First-principles data

S hopping along Si⁴⁺-O-Si⁴⁺ in amorphous SiO2, model B (across 26: Si-O-Si 136°); HSE06; energy barrier for the hop: 0.33 eV